{"compound": "AlHF2/Al3Ta(110) (Al-terminated)", "method": "rev-vdW-DF2", "smallest bond length between Al of the adsorbate and Ta of the surface [Å]": 2.79, "nearest-neighbor distance from adsorbate Al to surface Al [Å]": 2.85, "smallest bond length between F of the adsorbate and Al of the surface [Å]": 1.90, "length of the Al–F bond in the adsorbed state [Å]": 1.86, "length of the Al–H bond in the adsorbed state [Å]": 1.59}